Simulation summary

PBEsol gives BaSrPtZn (R3m) a basal-plane ρλ of 37.00 10⁻¹⁶ Ω m², a ρλ along the c-axis of 40.16 10⁻¹⁶ Ω m², a Voigt-Reuss-Hill Poisson ratio ν_VRH of 0.331, an aggregate compressional wave velocity V_P of 2.421 km s⁻¹, a transverse wave speed c_T in a polycrystalline solid of 1.217 km s⁻¹ and a θ_D from the mean sound velocity of 125.8 K.